Calculations on Al8SbP7 (F-43m) with Boltzmann equation in r²SCAN yield a κ$_{ph}$ anisotropy ratio (max/min, 300 K, r2SCAN-BTE) of 1.00, a 300 K lattice thermal conductivity (LTC) in the lowest-κ direction from r2SCAN Boltzmann transport calculations of 43.84 W/mK, an average phonon linewidth-to-frequency ratio at 300 K from the Boltzmann transport equation with r2SCAN of 0.32 % and a r²SCAN-calculated mean κ$_{ph}$ at 300 K of 43.8 W/mK. Calculations on hübnerite (manganese(II) tungstate) with Boltzmann equation in r²SCAN (remark: without scattering by spins) yield a κ$_{ph}$ anisotropy ratio (max/min, 300 K, r2SCAN-BTE) of 2.15, a 300 K lattice thermal conductivity (LTC) in the lowest-κ direction from r2SCAN Boltzmann transport calculations of 3.67 W/mK and a r²SCAN-calculated mean κ$_{ph}$ at 300 K of 5.55 W/mK. With Boltzmann equation in r²SCAN, we obtain for orthorhombic La$_{3}$FeO$_{6}$ (Cmc2$_{1}$) (remark: without scattering by spins) a κ$_{ph}$ anisotropy ratio (max/min, 300 K, r2SCAN-BTE) of 1.61, a 300 K lattice thermal conductivity (LTC) in the lowest-κ direction from r2SCAN Boltzmann transport calculations of 2.47 W/mK, an average κ$_{L}$ at 300 K (BTE, r2SCAN) of 3.13 W/mK and an average lattice thermal conductivity at 300 K for a grain size of 50 nm (r2SCAN) of 1.8 W/mK. With Boltzmann equation in r²SCAN+rVV10, we obtain for monoclinic Cu$_{3}$In$_{2}$GaSe$_{6}$ (C2) a κ$_{ph}$ anisotropy ratio (max/min, 300 K, r2SCAN-BTE) of 1.10, a 300 K lattice thermal conductivity (LTC) in the lowest-κ direction from r2SCAN Boltzmann transport calculations of 5.54 W/mK, an average phonon linewidth-to-frequency ratio at 300 K from the Boltzmann transport equation with r2SCAN of 2.96 % and a direction-averaged lattice thermal conductivity κ$_{L}$ at 300 K from dispersion-corrected r2SCAN of 5.82 W/mK. Calculations on rhombohedral Ho$_{3}$VO$_{6}$ (R-3) with Boltzmann equation in r²SCAN (remark: without scattering by spins) yield a κ$_{ph}$ anisotropy ratio (max/min, 300 K, r2SCAN-BTE) of 1.01, a 300 K lattice thermal conductivity (LTC) in the lowest-κ direction from r2SCAN Boltzmann transport calculations of 3.76 W/mK, an average κ$_{L}$ at 300 K (BTE, r2SCAN) of 3.80 W/mK and an average lattice thermal conductivity at 300 K for a grain size of 20 nm (r2SCAN) of 1.96 W/mK. With Boltzmann equation in r²SCAN, we obtain for rhombohedral potassium hexachloromanganate(II) (K$_{4}$MnCl$_{6}$) (R-3c) (remark: without scattering by spins) a κ$_{ph}$ anisotropy ratio (max/min, 300 K, r2SCAN-BTE) of 1.35, a 300 K lattice thermal conductivity (LTC) in the lowest-κ direction from r2SCAN Boltzmann transport calculations of 0.56 W/mK and a r²SCAN-calculated mean κ$_{ph}$ at 300 K of 0.63 W/mK. Calculations on monoclinic Cu$_{2}$HgSnTeS$_{3}$ (Cm) with Boltzmann equation in r²SCAN (remark: without scattering by electrons) yield a κ$_{ph}$ anisotropy ratio (max/min, 300 K, r2SCAN-BTE) of 1.46, a 300 K lattice thermal conductivity (LTC) in the lowest-κ direction from r2SCAN Boltzmann transport calculations of 1.20 W/mK and an average κ$_{L}$ at 300 K (BTE, r2SCAN) of 1.49 W/mK. Calculations on monoclinic Cu$_{2}$HgSiSeS$_{3}$ (Cm) with Boltzmann equation in r²SCAN yield a κ$_{ph}$ anisotropy ratio (max/min, 300 K, r2SCAN-BTE) of 1.94, a 300 K lattice thermal conductivity (LTC) in the lowest-κ direction from r2SCAN Boltzmann transport calculations of 0.81 W/mK, a mode-averaged phonon linewidth normalized by frequency at 300 K with the r2SCAN meta-GGA of 4.2 % and an average κ$_{L}$ at 300 K (BTE, r2SCAN) of 1.27 W/mK. Calculations on Gd2TiO5 (Pnma) with Boltzmann equation in r²SCAN (remark: without scattering by spins) yield a κ$_{ph}$ anisotropy ratio (max/min, 300 K, r2SCAN-BTE) of 1.78, a lattice thermal conductivity along the least conductive direction at 300 K (r2SCAN) of 5.25 W/mK and an average κ$_{L}$ at 300 K (BTE, r2SCAN) of 6.71 W/mK. Calculations on La6IrO12 (R-3) with Boltzmann equation in r²SCAN (remark: without scattering by spins) yield a κ$_{ph}$ anisotropy ratio (max/min, 300 K, r2SCAN-BTE) of 1.26, a 300 K lattice thermal conductivity (LTC) in the lowest-κ direction from r2SCAN Boltzmann transport calculations of 3.71 W/mK and a r²SCAN-calculated mean κ$_{ph}$ at 300 K of 4.03 W/mK. With Boltzmann equation in r²SCAN+rVV10, we obtain for tetragonal MgBePb$_{2}$As$_{4}$ (I-4) (remark: without scattering by electrons) a κ$_{ph}$ anisotropy ratio (max/min, 300 K, r2SCAN-BTE) of 1.12, a 300 K lattice thermal conductivity (LTC) in the lowest-κ direction from r2SCAN Boltzmann transport calculations of 7.57 W/mK and a direction-averaged lattice thermal conductivity κ$_{L}$ at 300 K from dispersion-corrected r2SCAN of 8.2 W/mK. With Boltzmann equation in r²SCAN, we obtain for tetragonal La$_{2}$Sc$_{2}$Ga$_{2}$O (I4/mmm) (remark: without scattering by electrons; metallic, and in good metals electrons carry most of the heat; the lattice part leaves out scattering by electrons, so may be too high) a κ$_{ph}$ anisotropy ratio (max/min, 300 K, r2SCAN-BTE) of 2.34, a lattice thermal conductivity along the least conductive direction at 300 K (r2SCAN) of 3.64 W/mK and an average κ$_{L}$ at 300 K (BTE, r2SCAN) of 6.89 W/mK. With Boltzmann equation in r²SCAN, we obtain for monoclinic BaCaFeN$_{2}$ (C2/m) (remark: without scattering by spins) a κ$_{ph}$ anisotropy ratio (max/min, 300 K, r2SCAN-BTE) of 1.57, a 300 K lattice thermal conductivity (LTC) in the lowest-κ direction from r2SCAN Boltzmann transport calculations of 4.79 W/mK and an average κ$_{L}$ at 300 K (BTE, r2SCAN) of 6.21 W/mK. Calculations on cubic TlAs (F-43m) with Boltzmann equation in r²SCAN (remark: without scattering by electrons; metallic, and in good metals electrons carry most of the heat; the lattice part leaves out scattering by electrons, so may be too high) yield a κ$_{ph}$ anisotropy ratio (max/min, 300 K, r2SCAN-BTE) of 1.00, a 300 K lattice thermal conductivity (LTC) in the lowest-κ direction from r2SCAN Boltzmann transport calculations of 9.57 W/mK and a r²SCAN-calculated mean κ$_{ph}$ at 300 K of 9.57 W/mK. Calculations on orthorhombic ZrMoN$_{2}$ (Pnma) with Boltzmann equation in r²SCAN+rVV10 (remark: without scattering by electrons; metallic, and in good metals electrons carry most of the heat; the lattice part leaves out scattering by electrons, so may be too high) yield a κ$_{ph}$ anisotropy ratio (max/min, 300 K, r2SCAN-BTE) of 1.53, a 300 K lattice thermal conductivity (LTC) in the lowest-κ direction from r2SCAN Boltzmann transport calculations of 13.84 W/mK, an average κ$_{L}$ at 300 K (BTE, r2SCAN) of 16.33 W/mK and a r²SCAN+rVV10 κ$_{l}$,avg at T = 300 K and grain size d = 20 nm of 6.22 W/mK. Calculations on trigonal ZrTeSe (P3m1) with Boltzmann equation in r²SCAN+rVV10 (remark: without scattering by electrons) yield a κ$_{ph}$ anisotropy ratio (max/min, 300 K, r2SCAN-BTE) of 5.12, a lattice thermal conductivity along the least conductive direction at 300 K (dispersion-corrected r2SCAN) of 1.86 W/mK and an average κ$_{L}$ at 300 K (BTE, r2SCAN) of 6.96 W/mK. Calculations on monoclinic Bi$_{2}$MnScO$_{6}$ (C2/c) with Boltzmann equation in r²SCAN (remark: without scattering by spins) yield a κ$_{ph}$ anisotropy ratio (max/min, 300 K, r2SCAN-BTE) of 1.35, a 300 K lattice thermal conductivity (LTC) in the lowest-κ direction from r2SCAN Boltzmann transport calculations of 1.92 W/mK and an average κ$_{L}$ at 300 K (BTE, r2SCAN) of 2.30 W/mK. Calculations on tetragonal PbCu$_{2}$FeSe$_{4}$ (I-42m) with Boltzmann equation in r²SCAN (remark: without scattering by electrons or spins; metallic, and in good metals electrons carry most of the heat; the lattice part leaves out scattering by electrons, so may be too high) yield a κ$_{ph}$ anisotropy ratio (max/min, 300 K, r2SCAN-BTE) of 1.33, a 300 K lattice thermal conductivity (LTC) in the lowest-κ direction from r2SCAN Boltzmann transport calculations of 2.19 W/mK and an average κ$_{L}$ at 300 K (BTE, r2SCAN) of 2.67 W/mK. Calculations on trigonal ordered Mg$_{0.2}$Zn$_{0.8}$Se (P3m1) with Boltzmann equation in r²SCAN yield a κ$_{ph}$ anisotropy ratio (max/min, 300 K, r2SCAN-BTE) of 1.54, a 300 K lattice thermal conductivity (LTC) in the lowest-κ direction from r2SCAN Boltzmann transport calculations of 8.85 W/mK, an average phonon linewidth-to-frequency ratio at 300 K from the Boltzmann transport equation with r2SCAN of 0.85 % and an average κ$_{L}$ at 300 K (BTE, r2SCAN) of 12.04 W/mK. Calculations on Ac6IrO12 (R-3) with Boltzmann equation in r²SCAN (remark: without scattering by spins) yield a κ$_{ph}$ anisotropy ratio (max/min, 300 K, r2SCAN-BTE) of 1.17, a 300 K lattice thermal conductivity (LTC) in the lowest-κ direction from r2SCAN Boltzmann transport calculations of 3.21 W/mK and a r²SCAN-calculated mean κ$_{ph}$ at 300 K of 3.39 W/mK. Calculations on MgHfN2 (I41/amd) with Boltzmann equation in r²SCAN yield a κ$_{ph}$ anisotropy ratio (max/min, 300 K, r2SCAN-BTE) of 1.15, a 300 K lattice thermal conductivity (LTC) in the lowest-κ direction from r2SCAN Boltzmann transport calculations of 13.86 W/mK, an average phonon linewidth-to-frequency ratio at 300 K from the Boltzmann transport equation with r2SCAN of 1.65 % and a r²SCAN-calculated mean κ$_{ph}$ at 300 K of 15.3 W/mK. Calculations on rhombohedral Ho$_{3}$CrO$_{6}$ (R-3) with Boltzmann equation in r²SCAN (remark: without scattering by spins) yield a κ$_{ph}$ anisotropy ratio (max/min, 300 K, r2SCAN-BTE) of 1.24, a 300 K lattice thermal conductivity (LTC) in the lowest-κ direction from r2SCAN Boltzmann transport calculations of 11.12 W/mK, an average κ$_{L}$ at 300 K (BTE, r2SCAN) of 12.91 W/mK and an average lattice thermal conductivity at 300 K for a grain size of 20 nm (r2SCAN) of 2.8 W/mK. Calculations on cubic Cu$_{6}$MnNbSe$_{8}$ (F-43m) with Boltzmann equation in r²SCAN (remark: without scattering by spins) yield a κ$_{ph}$ anisotropy ratio (max/min, 300 K, r2SCAN-BTE) of 1.00, a 300 K lattice thermal conductivity (LTC) in the lowest-κ direction from r2SCAN Boltzmann transport calculations of 4.98 W/mK and a r²SCAN-calculated mean κ$_{ph}$ at 300 K of 4.98 W/mK. Calculations on BeCdSn2Sb4 (I-42m) with Boltzmann equation in r²SCAN+rVV10 (remark: without scattering by electrons) yield a κ$_{ph}$ anisotropy ratio (max/min, 300 K, r2SCAN-BTE) of 1.16, a 300 K lattice thermal conductivity (LTC) in the lowest-κ direction from r2SCAN Boltzmann transport calculations of 9.63 W/mK and a direction-averaged lattice thermal conductivity κ$_{L}$ at 300 K from dispersion-corrected r2SCAN of 10.7 W/mK.